First-principles data

the reaction NiF2* → NiF* + F* on Ni/Si-terminated NiSi(111) was studied in rev-vdW-DF2 (remark: the saddle has no imaginary mode on a rigid slab; the surface itself rearranges; the barrier may be too low, as DFT didn't follow the whole path), where its nickel-fluorine distance in the activated complex (bond being broken) equals 2.46 Å, its q_Bader(ads) at the TS equals -1.91 e and its E_ZPE(TS) − E_ZPE(IS) equals -0.01 eV.
Within rev-vdW-DF2, the reaction NiF* → Ni* + F* on Ni-terminated δ-Ni2Si(100) (axes b < a < c) (remark: the saddle is mainly another motion than the bond's breaking) is found to have a nickel-fluorine distance in the activated complex (bond being broken) of 1.84 Å, a magnitude of the imaginary frequency at the transition state in the rigid-slab approximation of 110 1/cm, a q_Bader(ads) at the TS of -0.46 e and an E_ZPE(TS) − E_ZPE(IS) of -0.01 eV.